Calculated properties

A15 IrNb3; PBEsol+DMFT; largest lasting moment of a d shell in the paramagnet 0.083 μB; largest instantaneous moment of a d shell 1.720 μB; mass enhancement of the quasiparticles 1.088
Ni3Ru2 (space group #12); PBEsol+DMFT; largest lasting moment of a d shell in the paramagnet 0.298 μB; largest instantaneous moment of a d shell 1.581 μB; mass enhancement of the quasiparticles 1.764
WNiO4 (space group #13), (010) plane strained biaxially by +0.75%; PBEsol+DMFT (remark: not the ground state); largest lasting moment of a d shell in the paramagnet 1.855 μB; largest instantaneous moment of a d shell 1.899 μB
V4SiS8 (space group #216); PBEsol+DMFT; largest lasting moment of a d shell in the paramagnet 0.618 μB; largest instantaneous moment of a d shell 1.879 μB; mass enhancement of the quasiparticles 1.755
Mn2SrBa2O8 (space group #166), (0001) plane strained biaxially by +0.75%; PBEsol+DMFT; largest lasting moment of a d shell in the paramagnet 1.813 μB; largest instantaneous moment of a d shell 2.296 μB
theta-MnN (space group #139), +3% [110] uniaxial strain, lateral dimensions fixed; PBEsol+DMFT; largest lasting moment of a d shell in the paramagnet 3.769 μB; largest instantaneous moment of a d shell 3.936 μB
MoSi (space group #221); PBEsol+DMFT; largest lasting moment of a d shell in the paramagnet 0.219 μB; largest instantaneous moment of a d shell 1.756 μB; mass enhancement of the quasiparticles 1.166
Ta2VN3 (space group Ima2); PBEsol+DMFT; largest lasting moment of a d shell in the paramagnet 0.132 μB; largest instantaneous moment of a d shell 1.690 μB; mass enhancement of the quasiparticles 1.174
NiTe (space group R3m); PBEsol+DMFT; largest lasting moment of a d shell in the paramagnet 0.076 μB; largest instantaneous moment of a d shell 0.989 μB; mass enhancement of the quasiparticles 1.293
VP2 (space group #12); PBEsol+DMFT; largest lasting moment of a d shell in the paramagnet 0.059 μB; largest instantaneous moment of a d shell 1.789 μB; mass enhancement of the quasiparticles 1.154
AuCoCaGe2 (space group #22); PBEsol+DMFT; largest lasting moment of a d shell in the paramagnet 0.786 μB; largest instantaneous moment of a d shell 1.530 μB; mass enhancement of the quasiparticles 2.316
Ag3CuNi (space group #8); PBEsol+DMFT; largest lasting moment of a d shell in the paramagnet 0.348 μB; largest instantaneous moment of a d shell 0.984 μB; mass enhancement of the quasiparticles 1.864
L12 Pt3Ni (space group Pm-3m); PBEsol+DMFT; largest lasting moment of a d shell in the paramagnet 0.484 μB; largest instantaneous moment of a d shell 1.075 μB; mass enhancement of the quasiparticles 1.742
NiNa2Br5 (space group #107); PBEsol+DMFT; largest lasting moment of a d shell in the paramagnet 1.047 μB; largest instantaneous moment of a d shell 1.406 μB
PtPd (space group I41/amd); PBEsol+DMFT; largest lasting moment of a d shell in the paramagnet 0.087 μB; largest instantaneous moment of a d shell 0.779 μB; mass enhancement of the quasiparticles 1.063
Ti2C (space group #164); PBEsol+DMFT; largest lasting moment of a d shell in the paramagnet 0.088 μB; largest instantaneous moment of a d shell 1.560 μB; mass enhancement of the quasiparticles 1.131